formula & case & theory & remark & E_seg at the most stable segregation site, relative to a substitutional site in bulk NiSi2 (negative if bound) [eV] \\
\hline
As_Si substitution at the CSL Σ5 (310)[001] symmetric tilt boundary in CaF2-structured NiSi2 & one segregated atom for every 0.92 nm² of boundary & PBEsol & not checked against measurements & -0.53 \\